Formula & Symmetry & System & Functional & Remark & Lattice thermal conductivity κL at 200 K [W/(m K)] & Lattice thermal conductivity κL at 400 K [W/(m K)] & Lattice thermal conductivity κL at 600 K [W/(m K)] \\
\hline
beta-gallium oxide & C2/m, #12 & W_Ga, Ga(oct) site, q = +2, 1 unpaired electron, phonon scattering by free carriers omitted, 1×10^20 cm^-3 defects, orientation-averaged & r2SCAN + T-matrix and Boltzmann transport & this method missed its lab check on dopants that give free carriers; the defect's scattering is probably a little low; leaves out scattering by the defect's spin or reorientation & 21.4 & 11.0 & 7.53 \\
beta-silicon carbide & - & Nᵢ, q = +1, S = 2/2, without phonon–carrier scattering, n_def = 1×10²⁰ cm⁻³ & PBEsol (partly with r2SCAN force constants) + T-matrix and Boltzmann transport & the same calculation in r2SCAN missed its lab check on dopants that give free carriers; the defect's scattering is probably a little low; leaves out scattering by the defect's spin or reorientation; may not be converged in the phonon mesh; from a small supercell, whose images affect the defect strongly & 308 & 169 & 120 \\
aluminum antimonide & - & Zr_Al, q = +1, n_def = 1 × 10²⁰ cm⁻³, no scattering by free carriers & PBEsol (partly with r2SCAN force constants) + T-matrix and Boltzmann transport & the same calculation in r2SCAN missed its lab check on dopants that give free carriers; the defect's scattering is probably a little low & 21.5 & 12.8 & 9.14 \\
wurtzite beryllium oxide & - & La_Be, defects of charge +1 at 1×10²⁰ cm⁻³, no scattering by free electrons or holes, mean over crystal directions & r2SCAN + T-matrix and Boltzmann transport & this method missed its lab check on dopants that give free carriers; the defect's scattering is probably a little low & 123 & 97.6 & 75.3 \\
indium nitride & - & Hf_In, defects of charge +1 at 1×10²⁰ cm⁻³, no scattering by free electrons or holes, mean over crystal directions & HSE06 (partly with r2SCAN force constants) + T-matrix and Boltzmann transport & the same calculation in r2SCAN missed its lab check on dopants that give free carriers; the defect's scattering is probably a little low & 159 & 75.4 & 47.9 \\
monoclinic hafnium oxide & P2₁/c, #14 & Mg_Hf, q = +1, spin 1/2, defects at 1×10²⁶ m⁻³, phonon-electron scattering omitted, mean over crystal directions & HSE06 (partly with r2SCAN force constants) + T-matrix and Boltzmann transport & the same calculation in r2SCAN missed its lab check on dopants that give free carriers; the defect's scattering is probably a little low; leaves out scattering by the defect's spin or reorientation; the host's anharmonic force constants fit less well than usual & 12.6 & 7.33 & 5.35 \\
monoclinic zirconia & P2₁/c, #14 & H_O, O_3c site, defect charge -1, N_def = 1×10²⁰ cm⁻³, scattering by carriers omitted, directional average & PBEsol (partly with r2SCAN force constants) + T-matrix and Boltzmann transport & the same calculation in r2SCAN missed its lab check on dopants that give free carriers; the defect's scattering is probably a little low; the change in the bonds probably reaches beyond the atoms calculated; the host's anharmonic force constants fit less well than usual; rough, as an atom is too loosely held to be harmonic; sensitive to a small gap between the defect's levels & 13.4 & 7.02 & 5.01 \\
zinc selenide & - & Zn vacancy, q = -2, n_def = 1 × 10²⁰ cm⁻³, no scattering by free carriers & r2SCAN + T-matrix and Boltzmann transport & this method missed its lab check on dopants that give free carriers; the defect's scattering is probably a little low; a lower structure may have been missed; this charge state may not be the stable one & 15.6 & 8.81 & 6.04 \\
bixbyite In2O3 & Ia-3 & B on In's site, C2-symmetric In site, charge +3, 1 unpaired electron, B relaxed off the site, no free-carrier scattering, 1e20 defects/cm³ & HSE06 (partly with r2SCAN force constants) + T-matrix and Boltzmann transport & the same calculation in r2SCAN missed its lab check on dopants that give free carriers; the defect's scattering is probably a little low; leaves out scattering by the defect's spin or reorientation & 13.8 & 7.31 & 5.28 \\
gallium nitride & - & Alᵢ, defects of charge +1 at 1×10²⁰ cm⁻³, no scattering by free electrons or holes, mean over crystal directions & PBEsol (partly with r2SCAN force constants) + T-matrix and Boltzmann transport & the same calculation in r2SCAN missed its lab check on dopants that give free carriers; the defect's scattering is probably a little low; rough, as an atom is too loosely held to be harmonic & 113 & 66.7 & 49.9 \\
zinc telluride & - & Te vacancy, q = +2, n_def = 1 × 10²⁰ cm⁻³, no scattering by free carriers & r2SCAN + T-matrix and Boltzmann transport & this method missed its lab check on dopants that give free carriers; the defect's scattering is probably a little low; a lower structure may have been missed; this charge state may not be the stable one & 8.27 & 5.45 & 4.11 \\
gallium phosphide & - & Ru_Ga, q = +1, n_def = 1 × 10²⁰ cm⁻³, no scattering by free carriers & HSE06 (partly with r2SCAN force constants) + T-matrix and Boltzmann transport & the same calculation in r2SCAN missed its lab check on dopants that give free carriers; the defect's scattering is probably a little low; from a small supercell, whose images affect the defect strongly & 128 & 62.6 & 40.4 \\